Simulation summary

| Compound | Case | Method | Remark | Binding energy of the Ru 3d5/2 photoemission line (zero at the Fermi level, calibrated using one measured line) [eV] | Ru 3d5/2 binding energy shift relative to the substrate peak [eV] |
|---|---|---|---|---|---|
| Ru(0001), with a quarter layer of O in hcp hollows (2×2) | surface Ru atom (bonded to O and 9 Ru, and to Cl of the adsorbate; 1.1 Å below the adsorbate-free surface's top heavy atom; one of 4 alike) beside reacted PCl3 (split into ClP (on O and Ru) and 2 × Cl (on Ru)), coverage 0.99 per nm² | RPBE ΔSCF on r2SCAN+rVV10 geometries | its lab check passed, but had no case like this; other products may be lower | 280.11 | 0.12 |